| Formula | Space group | System | Method | Remark | Result |
|---|---|---|---|---|---|
| amorphous In-Ga-Zn-O (In:Ga:Zn = 3:1:1) | - | Ga atom (neighbours O at 1.86, 1.93, 1.96 and 2.04 Å; nearest metal Zn at 2.90 Å; 1.7 Å from the defect) at an O vacancy (charge +1; the missing O was bonded to 3 In and 1 Ga; nearest metals Ga at 1.7 Å, In at 2.2 Å, In at 2.5 Å, In at 2.9 Å and In at 3.4 Å) | r2SCAN | not checked against measurements; a learned potential made the glass; this method's Ga and In couplings were 30 to 70% too small in two measured radicals; the isotropic part lacks core polarization; this form is never the stable one in HSE06 | isotropic ⁶⁹Ga hyperfine coupling 768 MHz; principal ⁶⁹Ga hyperfine value (smallest in size) 729 MHz; principal ⁶⁹Ga hyperfine value (middle in size) 730 MHz; principal ⁶⁹Ga hyperfine value (largest in size) 844 MHz |
| clean Cu(111) | - | reaction Ru(EtCp)(dmpd) → Ru(dmpd)* + EtCp* (Ru(EtCp)(dmpd) = (2,4-dimethylpentadienyl)(ethylcyclopentadienyl)ruthenium), cell footprint 0.88 nm² | rev-vdW-DF2//r2SCAN+rVV10 | not checked against measurements | reaction energy (from the separated reactants to the adsorbed products) -0.30 eV |
| AlAs | - | molybdenum incorporated on the aluminum sublattice, charge state +1, 2 unpaired electrons, free-carrier scattering neglected, defect concentration 1 × 10²⁰ cm⁻³ | r2SCAN + T-matrix and Boltzmann transport | this method missed its lab check on dopants that give free carriers; leaves out scattering by the defect's spin or reorientation | mean phonon-defect scattering rate from the mass change alone (0.5 THz) 0.014 ns⁻¹; mean phonon-defect scattering rate from the mass change alone (1 THz) 0.28 ns⁻¹; mean phonon-defect scattering rate from the mass change alone (1.5 THz) 2.4 ns⁻¹; mean phonon-defect scattering rate from the mass change alone (2 THz) 19 ns⁻¹; mean phonon-defect scattering rate from the mass change alone (3 THz) 39 ns⁻¹; mean phonon-defect scattering rate from the mass change alone (4 THz) 23 ns⁻¹ |
| unsupported (101) nanosheet comprising 8 cationic layers of orthorhombic Pca21-ZrO2 | - | spontaneous polarization along c, (1×2) supercell, 1 O²⁻/74 Å² shifted from the − face to the + face | r2SCAN+rVV10 | not checked against measurements | change from the bulk in the spacing between cation layers 1 and 2 (counted from the polarization's positive face) -19.4 %; change from the bulk in the spacing between cation layers 2 and 3 (counted from the polarization's positive face) 7.5 %; change from the bulk in the spacing between cation layers 3 and 4 (counted from the polarization's positive face) -2.3 %; change from the bulk in the spacing between cation layers 4 and 5 (counted from the polarization's positive face) 0.3 %; change from the bulk in the spacing between cation layers 5 and 6 (counted from the polarization's positive face) -0.6 %; change from the bulk in the spacing between cation layers 6 and 7 (counted from the polarization's positive face) 3.6 % |
| Rh(211) surface reaction cyclo[CH2CH2CHCHCH]* → HCp* + H* (HCp = cyclopentadiene) | - | - | RPBE//rev-vdW-DF2 | not checked against measurements | reaction energy (each species adsorbed separately) -0.31 eV |
| prereaction complex for gas-phase formation of Ti(NH2NH)Cl3 and HCl from TiCl4 and N2H4 by protonolysis | - | singlet spin state | ωB97X-D3(BJ) | - | H-Cl distance (bond that the reaction forms) 2.69 Å; H-Cl Mayer bond order (bond that the reaction forms) 0.00 |
| AlSb | F-43m | selenium replacing antimony at the intrinsic stacking fault on the (111) plane, charge state +1 | r2SCAN (VASP) | not checked against measurements; uncertain by about 0.005 eV from the potential step across the fault | segregation energy (on the site nearest the fault plane, negative if bound, from the side of the polar fault on which the guest's energy is lower) 0.005 eV; segregation energy (on the lowest site near the fault, negative if bound, from the side of the polar fault on which the guest's energy is lower) 0.004 eV |
| the gas-phase dissociation InHEt⁻ → InH⁻ + C2H5 | - | - | ωB97M-V//ωB97X-D3(BJ) | not checked against measurements | dissociation energy at 0 K 1.95 eV |
| a-InGaZnO4 obtained at a quenching rate of 270 K ps⁻¹ | - | O atom (bonded to 4 In; 3.25 Å from the defect) at an O vacancy holding two H (charge +2; as one H on metal and a hydroxyl; the missing O was bonded to 2 In and 2 Zn; nearest metals Zn at 1.7 Å, Zn at 1.9 Å, In at 2.9 Å, In at 3.4 Å and Ga at 3.5 Å) | LAK on r2SCAN geometries | such values missed their lab check; a learned potential made the glass; includes a lasting rearrangement of the glass | quadrupole coupling C_Q of ¹⁷O -3.56 MHz |
| In-Zn-O in the amorphous phase (In:Zn at. ratio 1:3) | - | O atom (of a hydroxyl; neighbours Zn at 1.98 Å (which has 4 O), Zn at 2.09 Å (4 O), Zn at 2.13 Å (5 O); H at 1.026 Å; 1.03 Å from the defect) at interstitial H (charge +1; as a hydroxyl; nearest metals Zn at 2.3 Å, Zn at 2.3 Å, Zn at 2.5 Å, Zn at 2.5 Å and In at 2.6 Å), broadening = 1 eV, energy calibrated to expt. ZnO peak | LAK with a full core hole on r2SCAN geometries | not checked against measurements; a learned potential made the glass | peak cross-section of the O K-edge absorption (the only peak) 1.58 Mb |
| thermally driven atomic layer deposition of CoSi2 on the Si termination of CoSi2(111) by alternating exposure to Co(iPr-DAB)2 and then SiH2Cl2 | - | doses: 10 Pa for 2 s then 100 Pa for 10 s, with 5 s purges, iPr-dad: 1,4-diisopropyl-1,4-diazabutadiene | a mean-field microkinetic model on optB88-vdW//rev-vdW-DF2 (worse than guessing on published processes) | this model missed its lab check; growth from the precursor alone may be false; the model has no sink for the precursor's carbon, so any that stays limits growth; some by-products' volatility is assumed; no growth of CoSi2, with solid C favoured; that may be false, as this functional puts deposition too far uphill | net Co growth per cycle (100 °C) 0.00 atoms/nm²; net Si growth per cycle (100 °C) 0.00 atoms/nm²; net Co growth per cycle (200 °C) 0.00 atoms/nm²; net Si growth per cycle (200 °C) 0.00 atoms/nm² |
| α-cristobalite SiO2(101) surface with 4.9 single silanol groups per nm² | - | C atom (in C8H21HfN2O2; bonded to 2 H, O and C; one of 2 alike) of the adsorbed product of the step O-Hf(NEtMe)3* + glycol → O-Hf(NEtMe)2(OCH2CH2OH)* + HNEtMe (earlier: Hf(NEtMe)4 binds at O-H and loses NEtMe as HNEtMe), coverage = 0.61/nm2 | HSE06 ΔSCF on r2SCAN+rVV10 geometries | not checked against measurements; the product may have lower forms | core-level C 1s binding-energy shift (relative to C bonded to 2 H, O and C in gaseous glycol) 0.08 eV |
| Ga-Zn-O in the amorphous phase (Ga:Zn at. ratio 1:5) | - | Zn atom (bonded to 4 O; 3.86 Å from the defect) at an O vacancy (charge +2; the missing O was bonded to 4 Zn; nearest metals Zn at 2.4 Å, Zn at 2.5 Å, Zn at 2.5 Å, Zn at 2.7 Å and Zn at 3.6 Å) | r2SCAN | not checked against measurements; a learned potential made the glass; without the cell's charged background, about 0.2 eV higher per unit of positive charge; with the core hole its sign may differ | initial-state Zn 1s binding-energy shift (relative to its element's mean in the defect-free film) 0.04 eV; initial-state Zn 1s binding-energy shift (relative to the same atom without the defect) -0.06 eV |
| surface step CH2CHCHCH* + O* → CHCHCHCH* + OH* on the (0001) face of ruthenium | - | - | RPBE//rev-vdW-DF2 | not checked against measurements | reaction energy (each species adsorbed separately) 0.38 eV |
| aqueous cleavage of the Si-O bond of Si(OH)2-O in the ring Si(OH)2O(SiH2O)4 (a cluster model of SiO2) by HF2⁻ | - | with 3 extra explicit water molecules and 1 M etchant, via an associative route | ωB97M-V/SMD//B3LYP-D4 | this method missed its lab check | electronic energy of the product complex relative to the separated reactants -60.5 kJ/mol |
| gas-phase EI fragmentation pathway GeCl3(NiPr2) + e⁻ → [GeCl3]⁺ + NiPr2 + 2e⁻ | - | - | r2SCAN-D4//ωB97X-D3(BJ) | not checked against measurements | thermochemical threshold energy at 0 K 11.27 eV |
| rutile TiO2(110) slab chlorinated to 2.6 terminal Cl and 2.6 bridging Cl per square nanometer | - | etch step *TiCl + *O + HF(g) + HF(g) → *TiCl-F + *O-H + HF(g) (HF splitting its H-F bond over TiCl and O, with a second HF as the proton's relay), simulation cell with a 1.15 nm² cross-section parallel to the surface | rev-vdW-DF2//r2SCAN+rVV10 | not checked against measurements; includes the strain of a crowded layer; no saddle was found; other bonds change too; sensitive to the slab's thickness; the barrier from the intact adsorbed state is unknown | overall barrier (largest rise from any state to a later one, desorption included) 0.59 eV |
| gas-phase dissociative electron attachment e⁻ + ZnCl(OiPr) → ZnCl + OiPr⁻ | - | - | B2GP-PLYP-D3(BJ)//ωB97X-D3(BJ) | not checked against measurements | thermochemical threshold energy at 0 K 1.87 eV |
| gas-phase dissociative ionization e⁻ + HNsBu2 → CH3CH2CH(CH3)NH⁺ (rearranged) + CH3CHCH2CH3 + 2 e⁻ | - | parent molecule: di-sec-butylamine | B2GP-PLYP-D3(BJ)//ωB97X-D3(BJ) | this method's mean absolute error is over its lab check's limit | thermochemical threshold energy at 0 K 8.05 eV |
| Si–Si bond rupture on H₂O attack in aqueous medium (silicon represented by the cluster Si(SiH3)2F–SiH3) | - | neat H₂O, 3 added explicit H₂O, associative route other than the lowest-lying one located | DLPNO-CCSD(T)/CBS//B3LYP-D4 plus ωB97M-V/SMD solvation | this method missed its lab check | Gibbs energy barrier at 25 °C (largest rise from the reactants or any minimum reached first) 127.7 kJ/mol |
| amorphous In-Ga-Zn oxide (In:Ga:Zn = 4:2:3) | - | O atom (bonded to 4 Zn; 3.41 Å from the defect) at an O vacancy (charge +2; the missing O was bonded to 1 In, 2 Ga and 1 Zn; nearest metals In at 2.2 Å, Ga at 2.2 Å, Ga at 2.4 Å, Zn at 3.1 Å and Ga at 3.2 Å) | r2SCAN | not checked against measurements; a learned potential made the glass; the structure isn't a minimum in HSE06; without the cell's charged background, about 0.2 eV higher per unit of positive charge; with the core hole its sign may differ | initial-state O 1s binding-energy shift (relative to its element's mean in the defect-free film) -0.61 eV; initial-state O 1s binding-energy shift (relative to the same atom without the defect) -0.24 eV |
| gaseous Nb(SH) | - | name: (sulfanyl)niobium | CCSD(T)//ωB97X-D3(BJ) | not checked against measurements | vertical ionization energy 7.05 eV; adiabatic ionization energy 7.03 eV |
| a-Ta2O5 with a surface OH coverage of 4.7 per nm² | - | tetrakis(dimethylamido)hafnium adsorbed on a full inhibitor layer of acetic acid (bound by AcOH + OH* → C2H3O2* + H2O; 3.9 per nm²), at a gas pressure of 10 Pa, in a 1.27 nm² simulation cell | transition-state theory on rev-vdW-DF2//r2SCAN+rVV10 | not checked against measurements; one patch of a glass that a learned potential made; the slab has a lower form; with estimated vibrations | log10 of the equilibrium fractional coverage by the intact molecule, ignoring reactions (250 °C) -13.5 |
| amorphous In-Ga-Zn-O (In:Ga:Zn = 1:3:2) | - | Zn atom (bonded to 5 O; 2.71 Å from the defect) at interstitial H (charge -1; as H on metal; nearest metals Zn at 1.6 Å, Ga at 2.2 Å, Zn at 2.7 Å, Ga at 2.9 Å and In at 3.0 Å) | r2SCAN | not checked against measurements; a learned potential made the glass; usually not the lowest form at this charge; without the cell's charged background, about 0.2 eV higher per unit of positive charge; with the core hole its sign may differ | initial-state Zn 1s binding-energy shift (relative to its element's mean in the defect-free film) -0.16 eV; initial-state Zn 1s binding-energy shift (relative to the same atom without the defect) 0.03 eV |